Calculated properties

| formula | space group | case | functional | remark | result |
|---|---|---|---|---|---|
| AlN | P6₃mc | decohesion at a (10-10) layer of gallium atoms substituting for aluminum, B4 structure, planar density of gallium atoms 1.62/nm², equivalent to 1 in 4 primitive cells of the plane, zero net cell charge, atomic layers 1.79 Å apart at the cleavage plane, each half ending in Al and N | PBEsol on rescaled r2SCAN geometries | not checked against measurements; may depend on the slab's thickness | change in relaxed ideal work of fracture per Ga atom (energy at the new surface minus that in the bulk, negative if embrittling) -0.43 eV; relative shift of the relaxed separation work from the pure-crystal value -2.4 %; ideal work of separation to form two relaxed surfaces 4.58 J m⁻² |
| Ga₂O₃ | R-3c | 1/3[20-2-1](01-12) slip, interlayer distance across the slip plane: 1.43 Å | DFT (r2SCAN) | not checked against measurements; the true top may lie between two points | unstable stacking fault energy γ_usf with in-plane relaxation also allowed 4234 mJ/m²; fractional slip displacement at the energy maximum, with lateral as well as normal relaxation 0.31 |